Computed values

oxygen-deficient antipolar Pbca ZrO₂ with cation fractions of 12.5% Al and 6.25% Si compensated by vacancies at 3.12% of the oxygen positions, stress-free, one quasi-random Zr26Al4Si2O62 cell by DFT (PBEsol) (remark: not checked against measurements; the polar phase is strongly distorted) → total energy relative to the ferroelectric orthorhombic phase (Pca21) -37.0 meV per formula unit
an antiparallel bilayer of HfS2 sliding from AbC AcB to AbC BaC stacking, at +4% biaxial strain, sites lettered from the bottom, anions in capitals by optB86b-vdW (remark: not checked against measurements; sensitive to the choice of valence shells) → interlayer binding energy 19.28 meV/Å^2, energy barrier to lateral sliding of the layers 13.05 meV per unit cell, activation energy per unit area for layer sliding 1.067 meV/Å^2, maximum interlayer shear stress 247 MPa
alpha-Al2O3 [R-3c], C on Al's site next to N on O's site, charge -2, atom: C with 1 N at 1.22 Å, part of the defect by r2SCAN ΔSCF (remark: such values missed their lab check; less sure, as charge may have moved towards the hole) → ΔE_B(C 1s) relative to C_Al (q = +1) -7.14 eV, final-state contribution to the C 1s core-level shift relative to C on the Al site in charge state +1 0.16 eV
amorphous InGaZnO₄ quenched at 3 K/ps, O atom (bonded to 1 Ga and 2 Zn; 3.83 Å from the defect) at interstitial H (charge -1; as a hydroxyl; nearest metals Zn at 2.5 Å, Ga at 2.7 Å, Ga at 2.8 Å, Zn at 2.8 Å and In at 2.9 Å) by DFT (r2SCAN) (remark: not checked against measurements; a learned potential made the glass; metals trap two of the electrons, and in HSE06 such forms are almost never as stable as charge +1; without the cell's charged background, about 0.2 eV higher per unit of positive charge; with the core hole its sign may differ) → O 1s binding energy shift in the initial-state approximation, relative to the O mean in the pristine film -0.28 eV, initial-state O 1s core-level binding energy shift relative to the same atom in the defect-free structure 0.16 eV
hydroxylated monoclinic HfO2(-111), with 2.3 terminal OH and 2.3 bridging OH per nm², C atom (in C4H10O3P; bonded to 2 H and 2 C; one of 2 alike) of reacted BuPO3H2 (split into C4H10O3P (on Hf) and H (on O)), coverage 0.76 per nm² by PBEsol ΔSCF on r2SCAN+rVV10 geometries (remark: not checked against measurements; other products may be lower) → core-level C 1s binding-energy shift (relative to C bonded to 2 H and 2 C in gaseous BuPO3H2, 1.52 and 1.52 Å from its heavy neighbours) -0.28 eV
In-Ga-Zn oxide (amorphous, 1:1:2 metal atomic ratio), In atom (neighbours O at 2.04, 2.09, 2.14, 2.22 and 2.27 Å; nearest metal Ga at 2.99 Å; 2.83 Å from the defect) at interstitial H (charge +1; as a hydroxyl; nearest metals In at 2.5 Å, In at 2.6 Å, Zn at 2.7 Å, In at 2.8 Å and Zn at 2.8 Å) by LAK on r2SCAN geometries (remark: such values missed their lab check, which had only other elements; a learned potential made the glass) → QCC C_Q for In-115 227 MHz, η (EFG) 0.39
Re₂Al [I4/mmm], single Re self-diffusion hop by the vacancy mechanism, 3.24 Å jump with fractional vector 0, 0, 0.34 by RPBE + a wind-force scattering model (remark: the same calculation in r2SCAN missed its lab check; its sign is often wrong in transition metals) → electron-wind parameter K = ρZ_wind for I ∥ jump vector, counted negative when the wind drives the atom along the electron flow -746 micro-ohm cm
6.25 cat.% Mo-doped tetragonal HfO₂ (P42/nmc) with compensating vacancies on 3.12% of cation sites, stress-free, one quasi-random Hf29Mo2O64 cell by hybrid DFT (HSE06) (remark: not checked against measurements; the tetragonal cell is distorted, and is tetragonal only on average) → mean optical dielectric constant 4.48
AlN (wurtzite), Zn content 8.33% and Si content 8.33% of cation sites, (0001) film at -1% biaxial strain, one quasi-random Al40Zn4Si4N48 cell by DFT (r2SCAN) (remark: the same calculation in r2SCAN+rVV10 missed its lab check) → ion-clamped dielectric constant perpendicular to c 4.29, optical dielectric constant along the c-axis 4.53
I in place of one Ni atom in the top plane of the ferromagnetic Ni(111) surface, I relaxes off the site by rev-vdW-DF2 (remark: this method missed its lab check on pure metals) → E_sub (I from HI(g) − ½ H₂(g), Ni to FM bulk Ni) -1.37 eV, E_segr from a like site at 4.0 Å depth to this site (negative if exothermic) -3.54 eV
HfPtGa [P6̄2c], r2SCAN structure by r2SCAN + Boltzmann transport with a constant mean free path (remark: not checked against measurements) → relative resistivity change in a transverse magnetic field (orbital effect, averaged over three axes, B times mean free path of 100 T nm) 1.9 %, relative resistivity change in a transverse magnetic field (orbital effect, averaged over three axes, B times mean free path of 1000 T nm) 61 %, longitudinal orbital MR ratio [ρ(B) − ρ(0)]/ρ(0) at Bℓ = 100 T nm, three-axis mean 0.84 %, longitudinal orbital MR ratio [ρ(B) − ρ(0)]/ρ(0) at Bℓ = 1000 T nm, three-axis mean 22 %
the reaction SiClCH2CHCH2* → CH2CHCH2* + SiCl* on Ni/Si-terminated NiSi(111) by RPBE//rev-vdW-DF2 (remark: not checked against measurements; the surface itself rearranges) → reaction energy E_rxn, non-interacting separate adsorbates -0.72 eV
HfO₂ in the polar orthorhombic Pca2_1 structure with Al replacing 6.25% and Ti replacing 3.12% of the cations, charge-balanced by vacancies on 1.56% of the O sites, stress-free, one quasi-random Hf29Al2TiO63 cell by r2SCAN+rVV10 → mean BEC of Al 3.35 e, mean BEC of Hf 5.17 e, mean BEC of Ti 5.20 e, mean BEC of O -2.57 e
tetragonal PbTiO₃(001) thin film (space group P4mm) with platinum (001) top and bottom electrodes shorted together, 17 cation planes thick, ending in TiO2, at -2% biaxial strain, fcc Pt strained to fit the film, abrupt single-domain model by TASK on r2SCAN+rVV10 geometries (remark: not checked against measurements) → out-of-plane internal field E_int in the film (positive if parallel to the polarization) 0.4 MV/cm
4H-SiC (P63mc) with Sn on 2.08% of the C sites (1.0×10²¹ cm⁻³), periodic array of neutral dopants, site beside 4 Si (hexagonal), at the undoped r2SCAN lattice, site symmetry 3m, no spin-orbit coupling by LAK on r2SCAN geometries (remark: not checked against measurements; another form is close in energy, and other methods may prefer it) → relative conduction band velocity at E_F assuming one electron per dopant (doped over undoped, with the dopant-array band-folding correction) 0.98, unfolded conduction-band spectral weight at the Fermi level expected for one electron per dopant 92 %, Sn contribution to the conduction band at the energy reached by filling it with one electron per dopant 3.9 %, contribution of the replaced host atom to the conduction band before doping, at the Fermi level for one electron per dopant 0.4 %
Ti₂AlN [P6₃/mmc], V_N–H complex, H next to 6 Ti by RPBE on rescaled r2SCAN geometries (remark: not checked against measurements) → E_b of interstitial H to the vacancy (no ZPE, E_b > 0 for attraction) 0.93 eV, trapping energy of interstitial hydrogen at the vacancy (positive if trapping is favourable, including r2SCAN zero-point energy) 0.96 eV
bare Mo(110), 1,2,4-triazole adsorbed, 1.12 nm² cell by transition-state theory on rev-vdW-DF2//r2SCAN+rVV10 (remark: this method missed its lab check on desorption) → Arrhenius activation energy of molecular desorption at 250 °C 2.11 eV, 150 °C rate constant for desorption as the intact molecule, as log10(k/s⁻¹) -6.7, 250 °C rate constant for desorption as the intact molecule, as log10(k/s⁻¹) -1.8, 350 °C rate constant for desorption as the intact molecule, as log10(k/s⁻¹) 1.4, 450 °C rate constant for desorption as the intact molecule, as log10(k/s⁻¹) 3.7
bare GaN(10-10), ordered monolayer of the thiol C12H26S (R-SH → RS* + H*, R = dodecyl, H* on a surface anion), 2.43 molecules per nm², 2 per cell by rev-vdW-DF2 (remark: this kind of calculation missed its lab check) → molecular layer thickness, taken as the vertical distance from the uncoated surface's top atom to the layer's top atom, H not counted 8.9 Å
rutile stannic oxide [P4₂/mnm], C_O, charge -1, spin 1/2, about C2v symmetry, nucleus: Sn with 6 O at 2.03 to 2.07 Å, 4.85 Å from the atom with the most spin, mean of 4 alike by DD-PBE0 on HSE06 geometries (remark: rough, as it's sensitive to the k-mesh; the isotropic part lacks core polarization) → isotropic ¹¹⁹Sn hyperfine coupling constant A_iso -23.8 MHz, axial component b of the tin-119 hyperfine tensor (A∥ = A_iso + 2b) -1.59 MHz
In-Ga-Zn oxide (amorphous, 2:1:1 metal atomic ratio), In atom (bonded to 5 O; 3.24 Å from the defect) at an O vacancy (charge 0; the missing O was bonded to 1 In and 2 Ga; nearest metals Ga at 1.6 Å, Ga at 1.6 Å, In at 2.1 Å, Zn at 3.2 Å and In at 3.2 Å) by HSE06 on r2SCAN geometries (remark: such values missed their lab check, which had only other elements; a learned potential made the glass) → QCC C_Q for In-115 211 MHz
amorphous gallium zinc oxide with an atomic Ga:Zn ratio of 1:5, O atom (bonded to 4 Zn; 2.89 Å from the defect) at interstitial H (charge -1; as H on metal; nearest metals Zn at 1.6 Å, Zn at 2.7 Å, Zn at 2.8 Å, Zn at 3.0 Å and Zn at 3.2 Å) by LAK on r2SCAN geometries (remark: such values missed their lab check; a learned potential made the glass; usually not the lowest form at this charge; includes a lasting rearrangement of the glass) → ¹⁷O C_Q 2.66 MHz
sinoite (disilicon dinitride oxide), Ruᵢ by hybrid DFT (HSE06) (remark: a lower state may be missing; this method missed its lab check) → maximum stable charge state 2 e
cubic STO [Pm3̄m], C_Ti by r2SCAN with HSE06 band edges → lower limit of the stable charge states 0.00 e
zirconium dioxide (ZrO₂) [Pca2₁], Auᵢ by G0W0@r2SCAN + r2SCAN relaxation energies (remark: a lower state may be missing; spin-orbit coupling matters here, and is left out; less sure for a partly filled d or f shell; the carriers may be the host's own; an unsure finite-size correction; a charge may not be stable; the host's gap may be too narrow; not converged with the cell's size; not checked against measurements) → (+4/+3) defect level above the top of the valence band 0.11 eV
LaIrIn₅ [P4/mmm], r2SCAN structure by PBEsol + Boltzmann transport with a constant relaxation time (remark: the same calculation in r2SCAN missed its lab check on Hall coefficients for a constant mean free path) → 295 K ordinary Hall coeff. (low field, B along a, − for electrons, + for holes) 0.831 ×10⁻¹⁰ m³/C, ordinary Hall coefficient R_0 in the low-field limit (T = 295 K, H ∥ c, negative for electrons) -4.23 ×10⁻¹⁰ m³/C, direction-averaged ordinary low-field Hall coefficient R_H at 295 K (negative for electrons) -0.857 ×10⁻¹⁰ m³/C
reaction BF(NH₂)₂(g) + e⁻ → BF(NH₂)(g) + NH₂⁻(g) by PBE0-D3(BJ)//ωB97X-D3(BJ) (remark: not checked against measurements) → minimum energy thermochemically required for the reaction at 0 K 4.88 eV
clean (100) surface of TiN, reaction Ru(EtCp)(dmpd) → C14H19Ru* + H* (by C-H scission, on the surface's metal atoms; Ru(EtCp)(dmpd) = (2,4-dimethylpentadienyl)(ethylcyclopentadienyl)ruthenium), 1.16 nm² cell by RPBE//r2SCAN+rVV10 (remark: r2SCAN+rVV10 missed its lab check on barriers; its electronic state is in doubt) → activation energy E_a referenced to the adsorbed state 1.87 eV, transition-state energy referenced to the reactants at infinite separation 2.44 eV
amorphous indium zinc oxide with an atomic In:Zn ratio of 2:1, In atom (neighbours O at 2.13, 2.17, 2.18 and 2.18 Å; nearest metal Zn at 3.11 Å; 2.03 Å from the defect) with the most spin in its sphere at an O vacancy holding one H (charge 0; as H on metal; the missing O was bonded to 2 In and 1 Zn; nearest metals In at 2.0 Å, In at 2.0 Å, Zn at 3.0 Å, Zn at 3.3 Å and In at 3.7 Å) by HSE06 on r2SCAN geometries (remark: a learned potential made the glass; it may ionize in a larger cell; this form is never the stable one in HSE06) → atomic s spin population ρ_s in the PAW sphere 0.165 electrons, p-orbital spin population in the atom's PAW sphere 0.088 electrons, atomic d spin population ρ_d within the PAW radius 0.005 electrons
N at the coincidence interface of Ir(111) with N-terminated wurtzite AlN(000-1), one solute atom per 0.77 nm², matched at 4:3 surface cells, rotated by 30°, AlN strained by 1% and 1% by RPBE (remark: the same calculation in r2SCAN missed its lab check; an idealized interface, with no sites tried inside the AlN; includes a transfer of charge that parted faces wouldn't have) → solute-induced change in the work of separation per solute atom in the Rice-Wang model, solute on the AlN side after fracture (negative = embrittling) -2.09 eV
amorphous Ga₂O₃, O atom (bonded to 3 Ga at 1.83 to 1.92 Å), defect-free, quenched sample 3 by HSE06 on r2SCAN geometries (remark: such values missed their lab check; a learned potential made the glass) → ¹⁷O C_Q 5.49 MHz
zinc-blende AlP [F-43m], H on P's site, charge +2, H relaxed off the site, no free-carrier scattering, 1e20 defects/cm³ by HSE06 (partly with r2SCAN force constants) + T-matrix and Boltzmann transport (remark: the same calculation in r2SCAN missed its lab check on dopants that give free carriers; the defect's scattering is probably a little low) → ⟨τ_ph-def⁻¹⟩ at 1 THz (IFC perturbation only) 0.51 ns⁻¹, ⟨τ_ph-def⁻¹⟩ at 1.5 THz (IFC perturbation only) 3.3 ns⁻¹, ⟨τ_ph-def⁻¹⟩ at 2 THz (IFC perturbation only) 16 ns⁻¹, ⟨τ_ph-def⁻¹⟩ at 3 THz (IFC perturbation only) 200 ns⁻¹, ⟨τ_ph-def⁻¹⟩ at 4 THz (IFC perturbation only) 130 ns⁻¹, ⟨τ_ph-def⁻¹⟩ at 6 THz (IFC perturbation only) 86 ns⁻¹
threefold-coordinated Si atom bonded to two Si and one O, close to the interface of HfO₂/SiO₂ on Si(001), 0.6 Å into the Si from interface 1, the upper (001) face of Si against SiO2, total charge 0, reaction: Si• + HF → Si-F + H by DFT (r2SCAN) (remark: one path at one site in one model; the released atom ends up bonded, not free; not checked against measurements) → forward barrier height 1.73 eV, E_TS − E_FS 1.72 eV, reaction energy 0.01 eV